Simulation summary

formula & symmetry & method & formation energy per atom [eV atom⁻¹] \\
\hline
rhombohedral Cd2Mg2Se3Te & R3m & HSE06 & -1.01 \\